DFT results

Within HSE06+D3, CO2 [R-3m] (at 1 GPa) is found to have an E_onset (α = 10 μm⁻¹) of 9.917 eV, a R at 589 nm of 3.749 %, a refractive index at 589 nm of 1.480, a k at 589 nm of 0.000, a refractive index at 193 nm of 1.604 and a k at 193 nm of 0.000. As measured, CO2 (cubic) at ambient pressure has a refractive index of 1.4 (at 589 nm, solid CO2). CsKTeF6 [P312] was studied in PET-OMat-S+D3(BJ) (machine-learned potential), where its volume per atom equals 23.8 Å³/atom. Within HSE06 hybrid DFT, Ti2Ru4Ni2B [I4/mmm] is found to have a computed E_g of 0.00 eV. Within EAM (force field), Fe3Co3PdNi5 [Pmm2] (remark: without LO-TO splitting) is found to have a highest Γ-point phonon frequency of 302 1/cm. Within vdW-DF-C09, Sr3IrO6 [Fm-3m] (remark: doubtful: it includes the strain energy of another functional's geometry) is found to have a formation energy per atom of -2.30 eV/atom. LiLu2FeO6 [R-3] (spins parallel) was studied in DFT (PBEsol), where its magnetization M equals 0.30 μ_B/atom. Fe2Pt3Pd2 [C2/m] (on the lattice of Fe2Pt3Ni2) was studied in DFT (PBEsol), where its average nearest-neighbor distance ⟨d_NN⟩ equals 2.561 Å and its average of the 12 shortest interatomic distances from the Pd site equals 2.640 Å. MgV2O6 [C2/m] was studied in DFT (PBEsol), where its average of the 6 shortest interatomic distances from the Mg site equals 2.128 Å.